Compound & System & Method & Remark & Result \\
\hline
H interstitial in an amorphous Ga-Zn mixed oxide (Ga:Zn = 1:5 by moles of metal) & mean across samples, E$_F$ at CBM, reservoir ½H$_2$ & r2SCAN & a learned potential made the glass; the activation energy is too high, to judge by measurements & formation plus migration energy for long-range diffusion, from the lowest-energy site, charge state +1 0.18 eV \\
V_O in a-In-Ga-Zn-O (In:Ga:Zn = 1:2:1) & 171-atom cell, configuration 7, Fermi energy at the conduction band edge, ½O$_2$ reference & r2SCAN & a learned potential made the glass; not checked against measurements & formation plus migration energy for long-range diffusion, from the lowest-energy site, charge state +2 3.95 eV \\